DFT results

amorphous InGaZnO4 with a low mass density of 5.53 g cm⁻³, O atom (bonded to 1 In, 2 Ga and 1 Zn; 3.83 Å from the defect) at interstitial H (charge +1; as a hydroxyl; nearest metals In at 2.6 Å, In at 2.6 Å, Zn at 2.8 Å, Ga at 3.0 Å and Ga at 3.0 Å) | LAK on r2SCAN geometries (remark: such values missed their lab check; a learned potential made the glass) | C_Q (e²qQ/h) of ¹⁷O: -1.10 MHz